Calculated properties

[MACE-MPA-0 (machine-learned potential)] TiPtAg (I4mm): ΔH_f = -0.50 eV/atom
[HSE06] monoclinic CaGe2O5: unit-cell edge length a = 6.584 Å, unit-cell edge length b = 8.779 Å, unit cell dimension c = 6.908 Å, calculated density = 4.814 g/cm3, ⟨d_NN⟩ = 1.835 Å, β (conventional cell) = 113.5 ° [lab value: CaGe2O5 (phase not stated): density = 4.86 g/cm³]
[PET-MAD-S 1.6+D3(BJ) (machine-learned potential)] Ga4SiGeSe2 (I-4): bulk modulus B = 61 GPa
[PET-OMAD-S (machine-learned potential)] In3GaAlP5 (R3m): ΔH_f = -0.29 eV/atom